Relaxed structures from a DFT study of Si on P's site at the In core of the perfect 60° dislocation in InP (F-43m)

They can include metastable forms and reference structures, such as a clean host or a free molecule. Learned potentials proposed many of the starting structures, and made any amorphous part.

The defect in the dipole's cell (In288P287Si, net moment 1 μB), relaxed in r2SCAN:
576
Lattice="19.6787 -20.5315 -0.9592 23.5939 20.5315 0.4259 0 0 16.707" pbc="T T T"
P 23.932 -3.844 -0.059
In 19.054 -2.975 -0.061
In 26.354 -2.995 -0.058
P 16.708 -3.878 0.045
P 21.713 -7.254 0.126
P 29.102 -7.195 0.138
In 24.122 -6.405 0.093
Si 31.594 -3.528 0.096
P 21.516 -17.533 0.207
In 23.969 -16.655 0.198
P 24.136 -14.091 0.222
In 26.58 -13.254 0.228
P 26.641 -10.674 0.192
In 21.78 -9.814 0.2
In 29.074 -9.79 0.218
In 16.908 -6.42 0.21
In 31.53 -6.165 0.19
P 11.417 -0.671 0.184
In 16.81 -16.681 0.268
P 16.953 -14.127 0.336
In 19.345 -13.239 0.262
P 19.38 -10.683 0.261
In 14.624 -9.857 0.396
P 14.553 -7.325 0.407
In 34.162 -2.88 0.409
P 12.245 -10.719 0.533
In 12.057 -3.123 0.45
In 9.822 -6.636 0.638
P 42.148 -0.465 0.58
In 37.486 0.439 0.614
P 35.044 -0.415 0.691
P 7.406 -7.338 0.762
P 9.795 -4.144 0.795
P 38.01 2.96 0.769
In 5.353 -2.935 0.923
In 33.445 4.058 0.94
In 35.856 7.295 0.888
P 33.439 6.567 1.001
P 6.047 -0.447 1.127
In 8.566 0.396 1.138
In 1.323 0.466 1.099
P 31.09 3.172 1.07
In 31.013 10.675 1.104
P 9.215 2.901 1.188
In 28.658 7.346 1.175
P 28.616 9.872 1.206
In 11.794 3.63 1.292
P 11.773 6.265 1.263
P 26.306 6.425 1.305
In 14.191 7.222 1.326
P 14.208 9.829 1.261
P 21.484 9.814 1.343
In 16.642 10.684 1.327
In 23.881 10.694 1.306
P 16.724 13.263 1.328
P 23.949 13.251 1.344
In 26.341 14.15 1.294
In 26.444 3.88 1.36
P 19.114 6.391 1.386
In 21.519 7.253 1.371
In 19.167 14.098 1.367
P 19.407 16.66 1.433
P 26.544 16.701 1.389
In 21.858 17.547 1.435
P 14.911 -0.545 1.505
P 16.857 2.958 1.452
P 24.103 2.958 1.472
In 19.267 3.828 1.478
In 17.266 0.411 1.643
P 22.156 -0.463 1.729
P 29.282 -0.402 1.739
In 24.526 0.424 1.714
P 20.279 -3.849 2.046
In 22.665 -2.99 2.004
In 31.415 0.829 2.007
P 27.66 -3.792 2.085
In 15.502 -3.005 2.115
In 30.118 -2.895 2.101
P 25.378 -7.241 2.193
In 20.49 -6.401 2.208
In 27.806 -6.369 2.198
P 17.939 -17.571 2.348
In 20.354 -16.659 2.302
P 20.524 -14.101 2.344
In 22.939 -13.229 2.311
P 22.992 -10.665 2.29
P 30.28 -10.718 2.319
In 25.415 -9.812 2.272
P 18.109 -7.274 2.298
P 32.733 -7.172 2.303
In 15.804 -13.241 2.435
In 18.189 -9.823 2.354
P 15.808 -10.701 2.473
In 13.361 -6.496 2.509
In 35.195 -6.373 2.453
P 13.225 -3.971 2.518
P 35.408 -3.796 2.496
In 11.048 -9.921 2.637
In 37.907 -2.996 2.57
P 11.014 -7.411 2.708
P 38.579 -0.487 2.697
In 41.022 0.429 2.677
In 34.053 0.668 2.799
In 6.281 -6.449 2.868
In 8.768 -3.191 2.911
In 36.945 3.913 2.869
P 6.369 -3.911 2.993
P 34.553 3.156 3.006
P 37.012 6.442 2.962
In 32.256 7.367 3.105
P 2.457 -0.428 3.184
In 4.92 0.469 3.213
P 5.478 2.996 3.245
In 29.915 4.037 3.169
P 29.866 6.549 3.249
P 32.217 9.881 3.176
P 9.531 -0.744 3.253
In 7.985 3.804 3.272
P 8.105 6.384 3.281
In 10.567 7.202 3.337
In 27.442 10.722 3.306
In 13.01 10.757 3.339
P 13.139 2.859 3.406
P 15.453 6.376 3.431
In 25.11 7.282 3.397
P 17.861 9.815 3.42
P 25.064 9.832 3.388
In 20.28 10.671 3.432
P 27.478 13.261 3.369
In 22.777 14.116 3.44
In 13.584 0.298 3.487
P 27.633 3.029 3.462
In 15.563 3.796 3.51
In 22.896 3.841 3.548
P 22.732 6.395 3.463
In 17.876 7.242 3.465
P 20.363 13.235 3.451
P 23.012 16.672 3.515
In 25.43 17.59 3.489
P 20.514 2.967 3.585
P 18.535 -0.457 3.773
P 25.746 -0.467 3.845
In 20.914 0.425 3.783
In 28.06 0.518 3.777
P 23.92 -3.845 4.124
In 19.053 -2.974 4.115
In 26.333 -2.988 4.125
P 16.707 -3.878 4.221
P 21.712 -7.255 4.303
P 29.096 -7.181 4.312
In 24.121 -6.406 4.267
P 31.576 -3.565 4.294
P 21.518 -17.532 4.385
In 16.805 -16.685 4.444
In 23.971 -16.652 4.376
P 24.138 -14.087 4.399
In 19.343 -13.241 4.438
In 26.584 -13.25 4.404
P 19.379 -10.684 4.438
P 26.646 -10.666 4.368
In 21.778 -9.815 4.377
In 29.082 -9.789 4.392
In 16.908 -6.42 4.386
In 31.531 -6.214 4.364
P 11.417 -0.664 4.374
P 16.95 -14.13 4.513
In 14.623 -9.857 4.573
P 14.553 -7.325 4.583
In 12.058 -3.116 4.627
In 34.198 -2.906 4.578
P 12.244 -10.719 4.71
In 9.822 -6.634 4.814
P 42.151 -0.465 4.759
In 37.467 0.428 4.786
P 7.407 -7.338 4.938
P 34.998 -0.419 4.861
P 38.001 2.952 4.944
P 9.797 -4.142 4.972
In 5.354 -2.935 5.1
In 33.447 4.058 5.115
In 35.856 7.295 5.065
P 31.089 3.178 5.247
P 33.439 6.566 5.177
P 6.048 -0.447 5.305
In 8.568 0.396 5.314
In 1.325 0.467 5.277
In 31.013 10.676 5.28
P 9.215 2.902 5.365
P 11.774 6.264 5.439
In 28.658 7.347 5.35
P 14.212 9.824 5.44
P 28.616 9.872 5.382
In 11.794 3.628 5.468
In 26.44 3.886 5.544
P 26.305 6.43 5.485
In 14.192 7.218 5.504
In 21.519 7.253 5.548
P 21.484 9.814 5.519
In 16.645 10.681 5.504
In 23.881 10.695 5.483
P 16.727 13.261 5.502
P 23.95 13.252 5.52
In 19.171 14.097 5.544
In 26.342 14.15 5.47
P 16.856 2.958 5.629
P 19.114 6.391 5.562
P 19.412 16.658 5.612
P 26.545 16.701 5.566
In 21.863 17.547 5.613
P 14.911 -0.546 5.682
P 24.1 2.961 5.651
In 19.266 3.828 5.654
In 17.265 0.411 5.819
P 22.151 -0.462 5.908
P 29.311 -0.422 5.896
In 24.518 0.427 5.896
P 20.274 -3.849 6.225
P 27.677 -3.798 6.25
In 22.658 -2.989 6.186
In 31.416 0.849 6.2
In 15.502 -3.006 6.292
In 30.129 -2.901 6.305
In 25.416 -9.813 6.449
P 25.376 -7.24 6.37
In 20.489 -6.401 6.385
In 27.803 -6.375 6.383
P 17.936 -17.571 6.524
In 20.352 -16.659 6.478
P 20.523 -14.1 6.521
In 22.939 -13.228 6.487
P 22.992 -10.664 6.467
P 30.279 -10.716 6.497
In 18.189 -9.824 6.531
P 18.108 -7.275 6.475
P 32.734 -7.161 6.485
In 15.804 -13.242 6.612
P 15.808 -10.702 6.65
In 35.205 -6.386 6.63
In 13.361 -6.496 6.685
P 13.224 -3.972 6.693
P 35.397 -3.808 6.681
In 37.91 -2.996 6.742
In 11.048 -9.921 6.814
P 11.014 -7.411 6.885
P 38.567 -0.486 6.87
In 41.017 0.429 6.851
In 6.282 -6.448 7.045
In 34.048 0.673 6.991
In 36.947 3.913 7.045
In 8.77 -3.189 7.088
P 37.012 6.441 7.138
P 6.371 -3.911 7.169
P 34.554 3.158 7.182
In 29.913 4.041 7.348
In 32.256 7.367 7.282
P 9.536 -0.743 7.431
P 2.457 -0.428 7.362
In 4.921 0.469 7.39
P 5.479 2.997 7.422
In 7.985 3.805 7.448
P 29.865 6.552 7.426
P 32.216 9.881 7.353
P 8.105 6.386 7.457
In 10.568 7.201 7.513
In 27.443 10.722 7.483
In 13.009 10.753 7.511
P 27.479 13.261 7.546
P 13.139 2.859 7.582
P 27.64 3.01 7.631
P 15.454 6.374 7.609
P 22.732 6.396 7.64
In 17.878 7.241 7.642
In 25.109 7.285 7.576
P 17.863 9.814 7.597
P 25.064 9.834 7.565
In 20.283 10.669 7.609
P 20.365 13.234 7.629
In 22.779 14.115 7.617
In 13.585 0.298 7.663
In 15.563 3.794 7.687
In 22.893 3.842 7.727
P 23.014 16.671 7.694
In 25.431 17.589 7.666
P 20.512 2.967 7.762
P 18.533 -0.457 7.95
In 28.076 0.495 7.948
P 25.754 -0.471 8.016
In 20.911 0.426 7.962
P 23.93 -3.845 8.296
In 19.05 -2.975 8.293
In 26.347 -2.991 8.303
In 24.121 -6.405 8.447
P 16.705 -3.879 8.399
P 26.645 -10.666 8.546
P 21.712 -7.254 8.48
P 29.093 -7.183 8.494
P 31.578 -3.567 8.453
P 21.516 -17.532 8.561
In 16.805 -16.685 8.622
In 23.97 -16.652 8.552
P 24.138 -14.087 8.575
In 26.583 -13.25 8.581
In 19.343 -13.241 8.615
P 19.379 -10.684 8.615
In 21.779 -9.815 8.554
In 29.081 -9.793 8.573
In 16.907 -6.421 8.563
In 31.525 -6.221 8.55
P 11.421 -0.665 8.553
P 16.95 -14.129 8.69
In 14.623 -9.858 8.749
P 14.552 -7.326 8.759
In 12.06 -3.118 8.803
In 34.204 -2.899 8.764
P 12.244 -10.719 8.886
P 42.144 -0.464 8.934
In 9.822 -6.634 8.991
P 34.999 -0.416 9.044
In 37.47 0.429 8.967
P 7.407 -7.338 9.115
P 9.797 -4.142 9.149
P 38.001 2.953 9.121
In 35.856 7.294 9.242
In 5.356 -2.935 9.275
In 33.446 4.058 9.293
P 31.088 3.18 9.425
P 33.439 6.566 9.354
P 6.05 -0.447 9.481
In 8.569 0.398 9.491
In 1.321 0.467 9.453
P 9.215 2.903 9.542
In 28.658 7.346 9.529
In 31.013 10.675 9.457
In 11.794 3.629 9.644
P 11.774 6.265 9.616
P 14.21 9.829 9.615
P 28.616 9.872 9.559
In 26.344 14.149 9.647
In 26.444 3.878 9.713
P 19.115 6.39 9.739
P 26.306 6.424 9.658
In 14.192 7.219 9.679
In 21.519 7.253 9.726
P 21.486 9.813 9.696
In 16.647 10.677 9.681
In 23.882 10.694 9.661
P 16.729 13.258 9.682
P 23.951 13.251 9.697
In 19.173 14.095 9.72
P 26.548 16.7 9.741
P 16.857 2.956 9.806
P 24.102 2.958 9.825
In 19.267 3.828 9.833
P 19.406 16.657 9.787
In 21.861 17.547 9.788
P 14.912 -0.547 9.86
In 17.266 0.41 9.998
P 22.154 -0.463 10.082
P 29.312 -0.422 10.075
In 24.523 0.425 10.071
P 20.276 -3.849 10.399
P 27.679 -3.799 10.427
In 22.661 -2.989 10.359
In 31.417 0.85 10.375
P 25.376 -7.24 10.548
In 15.503 -3.005 10.47
In 30.13 -2.9 10.481
P 22.992 -10.664 10.644
In 25.416 -9.813 10.628
In 20.49 -6.401 10.562
In 27.803 -6.375 10.569
P 17.935 -17.571 10.701
In 20.352 -16.659 10.655
P 20.523 -14.1 10.698
In 22.939 -13.228 10.665
P 30.279 -10.716 10.676
In 18.189 -9.824 10.707
P 18.108 -7.274 10.651
P 32.732 -7.16 10.664
In 15.805 -13.241 10.789
P 15.808 -10.701 10.826
In 35.205 -6.386 10.809
In 13.362 -6.498 10.861
P 13.225 -3.973 10.87
P 35.396 -3.808 10.861
In 37.91 -2.996 10.921
In 11.048 -9.922 10.991
In 41.016 0.429 11.029
P 11.014 -7.412 11.062
P 38.565 -0.486 11.051
In 6.281 -6.45 11.222
In 34.045 0.674 11.177
In 36.947 3.913 11.224
P 6.368 -3.912 11.346
In 8.768 -3.193 11.265
P 37.012 6.442 11.315
P 34.555 3.159 11.36
P 2.458 -0.428 11.536
In 29.916 4.04 11.53
In 32.256 7.367 11.459
P 32.216 9.881 11.529
P 9.532 -0.746 11.608
In 4.92 0.47 11.564
P 5.478 2.997 11.598
In 7.985 3.805 11.625
P 8.105 6.386 11.635
P 29.866 6.551 11.603
In 10.568 7.2 11.691
P 25.065 9.83 11.742
In 27.442 10.721 11.66
In 13.008 10.753 11.689
P 27.478 13.26 11.723
In 13.589 0.302 11.842
P 13.139 2.86 11.76
P 27.639 3.016 11.805
P 15.455 6.373 11.783
P 22.732 6.395 11.817
In 17.878 7.24 11.819
In 25.111 7.28 11.751
P 17.863 9.813 11.774
In 20.283 10.669 11.785
P 20.366 13.233 11.805
In 22.78 14.114 11.793
In 25.433 17.589 11.84
P 20.514 2.966 11.939
In 15.564 3.794 11.863
In 22.897 3.84 11.903
P 23.016 16.671 11.866
P 18.536 -0.457 12.127
In 20.916 0.424 12.138
In 28.072 0.506 12.128
P 25.753 -0.471 12.188
P 23.926 -3.845 12.469
In 19.054 -2.975 12.469
In 26.343 -2.992 12.484
In 24.121 -6.405 12.626
P 16.708 -3.878 12.576
P 31.567 -3.562 12.612
P 21.517 -17.532 12.737
In 23.97 -16.652 12.728
P 26.645 -10.666 12.724
In 21.779 -9.815 12.731
P 21.712 -7.254 12.656
P 29.094 -7.182 12.674
In 16.908 -6.42 12.74
In 31.528 -6.213 12.736
P 11.42 -0.672 12.717
In 16.804 -16.685 12.8
P 24.138 -14.087 12.752
In 19.343 -13.241 12.792
In 26.583 -13.25 12.759
P 19.379 -10.684 12.792
In 29.082 -9.79 12.753
P 16.95 -14.13 12.867
In 14.624 -9.857 12.926
P 14.553 -7.326 12.937
In 12.059 -3.125 12.98
In 34.197 -2.908 12.952
P 12.244 -10.719 13.063
P 42.151 -0.465 13.108
In 9.822 -6.636 13.168
P 34.994 -0.419 13.226
In 37.465 0.428 13.15
P 7.406 -7.339 13.292
P 9.795 -4.145 13.326
P 38.001 2.952 13.299
In 35.857 7.295 13.419
In 5.353 -2.935 13.452
In 33.447 4.059 13.471
P 33.44 6.567 13.531
In 1.325 0.467 13.628
P 31.093 3.172 13.602
In 31.013 10.675 13.634
P 6.047 -0.447 13.656
In 8.565 0.397 13.669
P 9.214 2.901 13.718
In 28.658 7.346 13.706
P 28.616 9.872 13.736
In 11.793 3.629 13.821
P 11.773 6.264 13.793
P 26.307 6.423 13.835
P 14.212 9.821 13.787
In 23.881 10.694 13.837
In 26.342 14.15 13.824
In 26.445 3.878 13.892
P 19.115 6.391 13.917
In 14.193 7.215 13.854
In 21.519 7.253 13.902
P 21.485 9.813 13.873
In 16.645 10.679 13.857
P 16.729 13.259 13.86
P 23.95 13.251 13.874
In 19.172 14.095 13.895
P 26.544 16.701 13.919
P 14.912 -0.545 14.037
P 16.857 2.958 13.983
P 24.103 2.957 14.002
In 19.268 3.828 14.009
P 19.417 16.656 13.959
In 21.866 17.546 13.962
P 29.301 -0.412 14.236
In 17.268 0.411 14.174
In 24.527 0.423 14.246
P 22.157 -0.463 14.259
In 22.665 -2.991 14.536
P 20.279 -3.849 14.577
P 27.682 -3.789 14.587
In 15.503 -3.005 14.646
In 31.414 0.841 14.569
P 25.378 -7.239 14.724
In 20.49 -6.401 14.739
In 30.145 -2.877 14.688
In 20.353 -16.659 14.831
In 22.939 -13.228 14.841
P 22.992 -10.664 14.82
In 25.415 -9.811 14.805
P 18.109 -7.274 14.828
P 32.734 -7.178 14.839
In 27.806 -6.364 14.751
P 17.938 -17.572 14.877
P 20.524 -14.1 14.874
P 30.279 -10.72 14.853
In 18.19 -9.823 14.884
In 15.805 -13.241 14.966
P 15.809 -10.701 15.003
In 13.362 -6.498 15.039
In 35.196 -6.375 14.983
P 13.226 -3.973 15.048
P 35.415 -3.801 15.043
In 37.912 -2.999 15.089
In 11.048 -9.922 15.168
P 11.014 -7.412 15.239
P 38.578 -0.489 15.224
In 41.021 0.428 15.202
In 6.28 -6.45 15.399
In 8.766 -3.195 15.442
In 34.05 0.67 15.367
In 36.947 3.914 15.401
P 6.366 -3.912 15.523
P 34.555 3.159 15.537
P 37.013 6.443 15.492
In 32.256 7.367 15.636
P 2.457 -0.428 15.713
In 4.92 0.469 15.742
In 29.916 4.039 15.702
P 32.217 9.881 15.706
P 9.526 -0.747 15.783
P 5.478 2.996 15.775
In 7.984 3.804 15.802
P 8.104 6.384 15.811
P 29.866 6.55 15.779
In 27.442 10.721 15.837
P 13.139 2.861 15.937
In 10.567 7.201 15.867
In 25.111 7.281 15.927
P 25.064 9.831 15.919
In 13.011 10.752 15.858
P 27.477 13.261 15.9
In 13.589 0.303 16.019
P 27.64 3.014 15.985
In 15.564 3.796 16.041
P 15.453 6.376 15.961
P 22.732 6.395 15.993
In 17.877 7.242 15.995
P 17.861 9.815 15.952
In 20.28 10.671 15.962
P 20.363 13.235 15.983
In 22.777 14.115 15.97
P 23.013 16.672 16.046
In 25.43 17.589 16.019
P 20.514 2.966 16.115
In 22.897 3.84 16.078
P 18.537 -0.457 16.303
In 20.916 0.424 16.313
In 28.077 0.5 16.304
P 25.755 -0.472 16.366
